Ag2Cl3 (space group R-3c) by PBEsol => volume 21.9 A^3/atom
ZrBr2, sheet by GLLB-SC (remark: doubtful) => electron effective mass m* 0.72 m_0
Sn2P (space group I41/amd, #141), +1.5% biaxial strain in the (001) plane by PBE => theoretical electronic band gap 0.00 eV
ordered W0.5Mo0.5 (space group Cmmm, #65), -4.5% biaxial strain in the (001) plane, other dimensions held by PET-OMat-S (machine-learned potential) (remark: without LO-TO splitting) => maximum zone-center phonon frequency (no LO-TO splitting) 280 1/cm
NbHf3O8 (space group Cmmm, #65) by r2SCAN => formation enthalpy -3.51 eV/atom
Zr3LaSi4 (space group Pm, #6), -1.5% biaxial strain in the (001) plane by PBEsol => N(E) within ~0.2 eV of EF 0.440 states/eV per atom
B1 CaS by GW (G₀W₀@LDA) => theoretical electronic band gap 4.21 eV [experimental value: band gap = 4.43 eV (NaCl type, single crystal, 2 K, indirect, X conduction band to Gamma valence band)]
ordered Sn0.5Ge0.5O2 (space group Pmn21, #31), +2% biaxial strain in the (010) plane, other dimensions held by HSE06@PBE => theoretical Eg (direct) 1.784 eV
SiC (space group P-6m2) by PBE => N(E) within ~0.2 eV of EF 0.290 states/eV per atom, mean Fermi velocity ⟨vF⟩ 10.67 10⁵ m/s
TiWAl2 (space group Pmmm) by EAM (force field) => G_Hill 21.15 GPa, Hill-averaged Young's modulus 59.82 GPa, Voigt-Reuss-Hill Poisson ratio ν_VRH 0.414, polycrystalline longitudinal elastic wave velocity vl 4.606 km/s, transverse sound velocity vt of the polycrystalline aggregate 1.762 km/s, Debye temperature ΘD from the average sound velocity 229.6 K
ordered Al0.5Ga0.5N (space group P3m1, #156) by PET-MAD-S 1.6 (machine-learned potential) => volume 10.9 A^3/atom
tetragonal ZrOS (space group P4/nmm), -3% uniaxial strain along [110], other dimensions held by PBE => minimum optical phonon frequency ω_min at the Γ point (imaginary modes negative) 164.7 1/cm
Al2CuTi (space group P4/mmm, #123) by WC (remark: doubtful: it includes the strain energy of another functional's geometry) => formation enthalpy -0.40 eV/atom
A-type La2O3, +3% biaxial strain in the (0001) plane by revPBE => theoretical Eg (direct) 4.012 eV [experimental value: La2O3 (C-form, Ia-3): optical gap = 5.6 eV (film, onset of strong absorption, UV absorption edge)]
AlB4N5 (space group R3m, #160), -1% biaxial strain in the (10-10) plane by GFN1-xTB (tight binding) => volume 6.8 A^3/atom
Zn2MgS2Se (space group Imm2, #44) by HSE06@PBE => theoretical electronic band gap 3.18 eV
InScY6N8 (space group C2/m, #12), +2.25% uniaxial strain along [001], other dimensions held by PBE => theoretical electronic band gap 0.53 eV
Hf2CaBaO6 (space group P4/mmm, #123), at 6 GPa by PBEsol => volume 13.5 A^3/atom
B2 AlNi (space group Pm-3m, #221), +2.4% uniaxial strain along [001] by EAM (force field) => elastic strain energy 1.204 meV atom⁻¹, σ_uniaxial (tensile > 0) 1.380 GPa
TiNbCl6 (space group Fm-3m), at 1 GPa by rVV10 => N(E) within ~0.2 eV of EF 0.608 states/eV per atom
WTiC (space group P3m1, #156) by PBEsol => formation enthalpy -0.52 eV/atom
NbSi2CGe2 (space group P3m1, #156) by PBE (remark: doubtful: it includes the strain energy of another functional's geometry) => formation enthalpy 0.27 eV/atom
AlBN2 (space group P3m1, #156), -2% biaxial strain in the (0001) plane by PBEsol => electron effective mass m* 0.49 m_0
SnSi5C6 (space group P3m1, #156), at 6 GPa by r2SCAN => electron effective mass m* 0.42 m_0
AuSi2N3 (space group Cmc21, #36), +1.2% biaxial strain in the (100) plane by r2SCAN => volume 11.3 A^3/atom
Sn6GeSi9 (space group R3m), -1.5% uniaxial strain along [11-20] by GFN1-xTB (tight binding) => elastic strain energy 0.585 meV atom⁻¹, σ_uniaxial (tensile > 0) -0.682 GPa
CoCu2Ag (space group P-6m2, #187) by PET-OMat-S (machine-learned potential) (remark: without LO-TO splitting) => maximum zone-center phonon frequency (no LO-TO splitting) 251 1/cm
Hf3S2Se3Te (space group P3m1, #156) by r2SCAN+D3(BJ) => formation enthalpy -1.56 eV/atom
YScN2 (space group P4/mmm, #123) by PBE => elastic stiffness constant C44 139.3 GPa, Voigt-Reuss-Hill Poisson ratio ν_VRH 0.195, polycrystalline longitudinal elastic wave velocity vl 8.320 km/s, transverse sound velocity vt of the polycrystalline aggregate 5.120 km/s, Debye temperature ΘD from the average sound velocity 711.2 K
CuAu2Ge3 (space group P-3m1, #164), -0.75% biaxial strain in the (0001) plane by PBE => theoretical electronic band gap 0.00 eV
Pt4GeSn (space group P-6m2) by PBEsol => N(E) within ~0.2 eV of EF 0.534 states/eV per atom
PtHfSe4 (space group P2/m, #10), +3% biaxial strain in the (100) plane, other dimensions held by PBE+D3(BJ) => elastic strain energy 15.52 meV atom⁻¹, average of the two in-plane principal stresses (tension taken as positive) 3.665 GPa